Computed values

α-quartz SiO₂(101̄0) at 7.6 vicinal silanol groups/nm², etch step (*O)3SiF + HF(g) → (*O)2SiF2 + *OH (HF breaking the Si-O back bond), 1.31 nm² cell
functional: transition-state theory on r2SCAN+rVV10
remark: this method missed its lab check on barriers; a lower path may exist
log10(r/s⁻¹) for barrier crossing per vacant site from the gas at 1 Torr and 250 °C: -7.7
log10(r/s⁻¹) for barrier crossing per vacant site from the gas at 1 Torr and 600 °C: -3.7
log10 of the rate constant in s⁻¹ for reaction from the adsorbed state at 25 °C: -16.6
log10 of the rate constant in s⁻¹ for reaction from the adsorbed state at 250 °C: -4.2
log10 of the rate constant in s⁻¹ for reaction from the adsorbed state at 600 °C: 2.3

clean Si(001)-2×1, reaction NH3(g) → NH2* + H* (dissociative adsorption) at neighbouring atoms of two dimers in one row (bare Si and bare Si), 2.36 nm² cell
functional: transition-state theory on RPBE//r2SCAN+rVV10
remark: r2SCAN+rVV10 missed its lab check on barriers; a state with two lone dangling bonds may have a lower, spin-polarized form
log10(rate/s⁻¹) per free site from the gas at 1 Torr, 1000 °C: 2.9
log10 of the rate constant in s⁻¹ from the adsorbed state at 400 °C: 7.1
log10 of the rate constant in s⁻¹ from the adsorbed state at 600 °C: 8.3
log10 of the rate constant in s⁻¹ from the adsorbed state at 800 °C: 9.1
log10 of the rate constant in s⁻¹ from the adsorbed state at 1000 °C: 9.7

β-Si3N4(0001) with 6.0 NH2 and 6.0 NH per nm², reaction CoCp(CO)2 → Co(C5H5)(CO)* + CO (neutral ligand's displacement), 1.50 nm² cell
functional: transition-state theory on RPBE//r2SCAN+rVV10
remark: not checked against measurements; a spin crossing wasn't calculated; its electronic state is in doubt
log10(rate/s⁻¹) per free site from the gas at 1 Torr, 100 °C: -27.3
log10(rate/s⁻¹) per free site from the gas at 1 Torr, 200 °C: -21.5
log10(rate/s⁻¹) per free site from the gas at 1 Torr, 300 °C: -17.6
log10(rate/s⁻¹) per free site from the gas at 1 Torr, 400 °C: -14.9

(110) surface of germanium with every outermost atom terminated by a single hydrogen atom, etch step (*Ge)(*GeH)2Ge(OCH3) + H2O(g) → (*Ge)(*GeH)Ge(OCH3)(OH) + *GeH2 (H2O breaking the Ge-Ge chain bond), 1.36 nm² cell
functional: transition-state theory on r2SCAN+rVV10
remark: this method missed its lab check on barriers
log10(r/s⁻¹) for barrier crossing per vacant site from the gas at 1 Torr and 25 °C: -25.7
log10(r/s⁻¹) for barrier crossing per vacant site from the gas at 1 Torr and 250 °C: -13.7
log10(r/s⁻¹) for barrier crossing per vacant site from the gas at 1 Torr and 600 °C: -7.1
log10 of the rate constant in s⁻¹ for reaction from the adsorbed state at 25 °C: -20.5
log10 of the rate constant in s⁻¹ for reaction from the adsorbed state at 250 °C: -6.9